| compound | functional | valence offset (film less substrate) [eV] | conduction offset (film less substrate) [eV] |
|---|---|---|---|
| tetragonal InGaP2 (001) [zincblende (100)] deposited on chalcopyrite CuBS2 (110) | r²SCAN+rVV10 with HSE06 band edges | 0.631 | -0.325 |
| rhombohedral Al6Ge5 (10-11) deposited on rhombohedral CaSnF6 (01-12) | r²SCAN+rVV10 with HSE06 band edges | 7.28 | 0.112 |
| tetragonal ThOTe (001) deposited on rhombohedral CdCN2 (01-12) | r²SCAN+rVV10 with HSE06 band edges | 0.309 | -2.75 |
| tetragonal Zn3P2 (100) deposited on tetragonal CuInS2 (110) | r²SCAN+rVV10 with HSE06 band edges | 0.598 | 0.581 |
| ε-GaSe (0001) deposited on anti-Ruddlesden-Popper Na4OI2 (001) | r²SCAN+rVV10 with HSE06 band edges | -0.0352 | -1.98 |
| P-4m2 InGaAs2(100) [zincblende (110)] on P4/nmm LiOH(001) | r²SCAN+rVV10 with HSE06 band edges | 1.68 | -3.94 |
| cubic GaN (110) deposited on tetragonal SnO2 (110) | r²SCAN+rVV10 with HSE06 band edges | 2.21 | 2.36 |
| F-43m YPtSb(110) on P42/mnm SnO2(110), fit 3 | r²SCAN+rVV10 with HSE06 band edges | 3.40 | 1.19 |